Calculated properties

Compound; Symmetry; measured; Theory; Theoretical bandgap energy [eV]
zinc-blende ZnS; -; band gap 3.6 eV (sphalerite); DD-r2SCANH with spin-orbit coupling; 3.91
BPO₄NH₃; P1, triclinic; -; HSE; 8.04
HgTiO3; C2/m; -; HSEsol; 3.49
Ga₃Hf₄; I-43d, cubic; -; r²SCAN; 0.00